crystal  space group  method  computed excess of the optical onset over the energy gap [eV]  direct-transition absorption onset at α = 10 × 10⁴ cm⁻¹ [eV]  coefficient of direct absorption for 589 nm light [per μm]  photovoltaic efficiency limit of a 0.5 μm film from direct optical transitions [%]
OsSbS  P21/c  r²SCAN shifted to the HSE06 gap  0.20  2.26  0.85  18.6
rhombohedral BiCdSrI  #166  r²SCAN+rVV10 shifted to the HSE06 gap  0.57  2.00  10  7.2
orthorhombic NbCu<sub>3</sub>Se<sub>2</sub>S<sub>2</sub>  #35  r²SCAN shifted to the HSE06 gap  0.62  3.10  0.00  4.2
triclinic C<sub>10</sub>H<sub>7</sub>BF<sub>2</sub>N<sub>2</sub>O<sub>2</sub>  #2  r²SCAN+rVV10 shifted to the HSE06 gap  0.06  3.32  0.00  2.6
orthorhombic In<sub>2</sub>ZnO<sub>4</sub>  #62  r²SCAN shifted to the HSE06 gap  0.71  4.07  0.00  6.1
monoclinic MoCoSr<sub>2</sub>O<sub>6</sub>  #12  r²SCAN+U shifted to the HSE06 gap  0.29  2.99  0.00  6.5
monoclinic USbS<sub>4</sub>  #10  r²SCAN+rVV10 shifted to the HSE06 gap  0.20  2.47  3.2  23.7
monoclinic TiMgRbBr<sub>6</sub>  #15  r²SCAN+U+rVV10 shifted to the HSE06 gap  1.15  3.99  0.00  2.1
monoclinic SnRh<sub>2</sub>Tl<sub>2</sub>O<sub>6</sub>  #12  r²SCAN shifted to the HSE06 gap  0.24  2.66  0.36  16.6
rhombohedral Pt<sub>3</sub>Ba<sub>2</sub>O<sub>8</sub>  #166  r²SCAN shifted to the HSE06 gap  1.03  4.48  0.00  10.0
orthorhombic Bi<sub>2</sub>FrCl<sub>7</sub>  #65  r²SCAN shifted to the HSE06 gap + spin-orbit coupling  0.09  2.30  2.0  19.6
rhombohedral CuSbS<sub>3</sub>  #148  r²SCAN+rVV10 shifted to the HSE06 gap  0.12  1.97  15  26.2
monoclinic RePdCl<sub>6</sub>  #12  r²SCAN+rVV10 shifted to the HSE06 gap  0.23  2.01  13  19.1
orthorhombic LiCs<sub>2</sub>As  #63  r²SCAN+rVV10 shifted to the HSE06 gap  0.42  2.31  3.6  17.6
Cs2Li2HfS4  C2/m  r²SCAN shifted to the HSE06 gap  0.08  3.80  0.00  10.8
hexagonal Al<sub>3</sub>YC<sub>3</sub>  #194  r²SCAN shifted to the HSE06 gap  1.15  2.10  11  5.9
monoclinic ReCdSr<sub>2</sub>O<sub>6</sub>  #12  r²SCAN shifted to the HSE06 gap  0.09  2.65  2.8  21.8
Cs2Sr2BiSb  P4mm  r²SCAN+rVV10 shifted to the HSE06 gap  0.45  2.29  1.8  17.6
trigonal PuYNaBr<sub>6</sub>  #163  r²SCAN+rVV10 shifted to the HSE06 gap  0.07  1.65  6.7  30.0
orthorhombic Au<sub>2</sub>Rb<sub>5</sub>OCl  #71  r²SCAN+rVV10 shifted to the HSE06 gap  0.72  2.98  0.44  12.0
Ag4Ni3Sb2O10  C2/m  r²SCAN+U shifted to the HSE06 gap  1.38  4.36  0.00  2.0
tetragonal CuCeOS  #129  r²SCAN shifted to the HSE06 gap  0.01  3.17  0.00  11.6
monoclinic ordered Hf<sub>0.5</sub>Ti<sub>0.5</sub>Se<sub>2</sub>  #10  r²SCAN+rVV10 shifted to the HSE06 gap  0.16  1.30  51  11.6
tetragonal Bi<sub>2</sub>Sr<sub>4</sub>O  #139  r²SCAN+rVV10 shifted to the HSE06 gap  0.19  2.09  11  25.6